Calculated properties

Compound, Case, Method, Remark, Result
reaction Co(CH3CH(CH3)NC(CH2)NCH(CH3)CH3)(iPr-amd)* → Co(iPr-amd)* + CH3CH(CH3)NC(CH2)NCH(CH3)CH3* on Co/Si-terminated CoSi2(110), "iPr-amd: N,N'-diisopropylacetamidinate", harmonic transition-state theory on r2SCAN+rVV10//rev-vdW-DF2, the same calculation in rev-vdW-DF2 missed its lab check on barriers; no saddle was found on the path, "200 °C forward rate constant, log10(k/s⁻¹) 13.0; 300 °C forward rate constant, log10(k/s⁻¹) 13.1; 400 °C forward rate constant, log10(k/s⁻¹) 13.1; base-10 logarithm of the per-site reverse rate constant in s⁻¹ at 300 °C and unit coverages -12.1"
CH3N(CH2)CH2(a) → CH3N(CH)CH2(a) + H(a) on the Al-terminated (10-11) face of Ni2Al3, -, harmonic transition-state theory on RPBE//rev-vdW-DF2, -, "200 °C forward rate constant, log10(k/s⁻¹) 3.9; 300 °C forward rate constant, log10(k/s⁻¹) 5.7; 400 °C forward rate constant, log10(k/s⁻¹) 7.0; base-10 logarithm of the per-site reverse rate constant in s⁻¹ at 300 °C and unit coverages 8.0"
the reaction MoOF4* → MoF4* + O* on Mo(110) precovered with 14.3 Al per nm², 1.12 nm² cell, harmonic transition-state theory on r2SCAN+rVV10//rev-vdW-DF2, "the same calculation in rev-vdW-DF2 missed its lab check on clean surfaces' barriers; an adsorbed state may be short-lived; it may split as it lands; the barrier may be far too high, as the path may not begin at the reactant's lowest pose; the barrier may be far too high, as the top wasn't joined to the reactant; no saddle, as the path falls straight to the products; may be too fast, as any rise to the separated fragments isn't counted", "200 °C forward rate constant, log10(k/s⁻¹) 6.5; 300 °C forward rate constant, log10(k/s⁻¹) 7.5; 400 °C forward rate constant, log10(k/s⁻¹) 8.1"
reaction Zr(N(CH3)2)2(Cp)* → Zr(N(CH3)2)2* + (Cp)* on Al-terminated D023-ZrAl3(110), -, harmonic transition-state theory on r2SCAN+rVV10//rev-vdW-DF2, the same calculation in rev-vdW-DF2 missed its lab check on barriers; the saddle has no imaginary mode on a rigid slab, "200 °C forward rate constant, log10(k/s⁻¹) -12.5; 300 °C forward rate constant, log10(k/s⁻¹) -7.9; 400 °C forward rate constant, log10(k/s⁻¹) -4.6; base-10 logarithm of the per-site reverse rate constant in s⁻¹ at 300 °C and unit coverages -2.3"
Si2H6* dissociation into SiH3SiH2* and H* on the Si-terminated (112) surface of tetragonal MoSi2 with 6.5 preadsorbed Br atoms per nm², A = 1.24 nm², harmonic transition-state theory on optB88-vdW//rev-vdW-DF2, the same calculation in rev-vdW-DF2 missed its lab check on clean surfaces' barriers; the surface itself rearranges; the layer has a lower arrangement that the search missed, "200 °C forward rate constant, log10(k/s⁻¹) 0.9; 300 °C forward rate constant, log10(k/s⁻¹) 2.7; 400 °C forward rate constant, log10(k/s⁻¹) 4.0"
reaction Al(dmap)I* → Al(dmap)* + I* on Al/Cu-terminated η2-CuAl(001) (axes b < c < a), dmap: 1-dimethylamino-2-propoxide, harmonic transition-state theory on rev-vdW-DF2, this method missed its lab check on barriers; the saddle has no imaginary mode on a rigid slab, "200 °C forward rate constant, log10(k/s⁻¹) 9.5; 300 °C forward rate constant, log10(k/s⁻¹) 10.0; 400 °C forward rate constant, log10(k/s⁻¹) 10.3"
"loss of one H atom from adsorbed CH4 to the Rh(100) surface, leaving CH3* and H*", -, harmonic transition-state theory on optB88-vdW//rev-vdW-DF2, the same calculation in rev-vdW-DF2 missed its lab check on barriers, "200 °C forward rate constant, log10(k/s⁻¹) 6.2; 300 °C forward rate constant, log10(k/s⁻¹) 7.1; 400 °C forward rate constant, log10(k/s⁻¹) 7.6; base-10 logarithm of the per-site reverse rate constant in s⁻¹ at 300 °C and unit coverages 8.5; log10 of the reactive sticking coefficient at 300 °C -3.7"
CH3C(O)2CHC(CH3)O* → acac* + O* on the Ir(100) surface, acac: acetylacetonate, harmonic transition-state theory on r2SCAN+rVV10//rev-vdW-DF2, the same calculation in rev-vdW-DF2 missed its lab check on barriers, "200 °C forward rate constant, log10(k/s⁻¹) 11.8; 300 °C forward rate constant, log10(k/s⁻¹) 12.1; 400 °C forward rate constant, log10(k/s⁻¹) 12.3; base-10 logarithm of the per-site reverse rate constant in s⁻¹ at 300 °C and unit coverages 8.0"
"Hf(NH3)Br4(a) → HfBr4(a) + NH3(a), HfN(100), Hf/N termination", -, harmonic transition-state theory on rev-vdW-DF2, "this method missed its lab check on barriers; a stray imaginary mode, so a lower structure may lie near; no saddle was found on the path", "200 °C forward rate constant, log10(k/s⁻¹) 5.8; 300 °C forward rate constant, log10(k/s⁻¹) 7.8; 400 °C forward rate constant, log10(k/s⁻¹) 9.2; base-10 logarithm of the per-site reverse rate constant in s⁻¹ at 300 °C and unit coverages 7.7"
the reaction MoCpN* + H* → MoN* + CpH* on Mo/N-terminated β-Mo2N(001), -, harmonic transition-state theory on optB88-vdW//rev-vdW-DF2, "the same calculation in rev-vdW-DF2 missed its lab check on barriers; only an estimate, as no saddle converged", "log10(kf/s⁻¹) at 200 °C, per site at unit coverages -15.8; log10(kf/s⁻¹) at 300 °C, per site at unit coverages -11.0; log10(kf/s⁻¹) at 400 °C, per site at unit coverages -7.5; base-10 logarithm of the per-site reverse rate constant in s⁻¹ at 300 °C and unit coverages -4.4"
reaction SiHC(CH3)(NCH3)2* → Me-amd* + SiH* on Co(0001), "Me-amd: N,N'-dimethylacetamidinate", harmonic transition-state theory on optB88-vdW//rev-vdW-DF2, the same calculation in rev-vdW-DF2 missed its lab check on barriers; the saddle has no imaginary mode on a rigid slab, "200 °C forward rate constant, log10(k/s⁻¹) 12.0; 300 °C forward rate constant, log10(k/s⁻¹) 12.1; 400 °C forward rate constant, log10(k/s⁻¹) 12.2; base-10 logarithm of the per-site reverse rate constant in s⁻¹ at 300 °C and unit coverages -3.6"
reaction of adsorbed NH3 with adsorbed F to form adsorbed NH2 and adsorbed HF on the Si-terminated (110) facet of Mo5Si3, -, harmonic transition-state theory on optB88-vdW//rev-vdW-DF2, the same calculation in rev-vdW-DF2 missed its lab check on barriers; a lower minimum lies just before the saddle, "log10(kf/s⁻¹) at 200 °C, per site at unit coverages 0.6; log10(kf/s⁻¹) at 300 °C, per site at unit coverages 2.5; log10(kf/s⁻¹) at 400 °C, per site at unit coverages 3.9"